| Formula | Space group | Case | Functional | Remark | Quadrupole coupling eQVzz/h of ²⁷Al [MHz] | Net spin on the atom (in its Voronoi cell) [electrons] |
|---|---|---|---|---|---|---|
| wurtzite AlN | - | Ge_{Al}-C_{N} pair, charge -1, spin 1/2, about Cs symmetry, nucleus: Al with 4 N at 1.86 to 1.92 Å, 3.15 Å from the atom with the most spin | DD-PBE0 on HSE06 geometries | this charge is never the stable one | 4.78 | 0.013 |
| alpha-Al2O3 | R-3c | Ge on Al's site next to Ge on Al's site, charge -1, spin 1/2, about C1 symmetry, nucleus: Al with 6 O at 1.82 to 1.99 Å, 2.85 Å from the atom with the most spin | PBEsol on HSE06 geometries | this charge is never the stable one | 3.12 | -0.001 |